| Crystal | System | Theory | Quadrupole coupling eQVzz/h of ⁶⁹Ga [MHz] | Net spin on the atom (in its Voronoi cell) [electrons] |
|---|---|---|---|---|
| wurtzite GaN | N_i center, charge +1, spin 1, about Cs symmetry, nucleus: Ga with 4 N at 1.90 to 1.96 Å, 1.96 Å from the atom with the most spin | PBEsol on HSE06 geometries | 41.6 | 0.039 |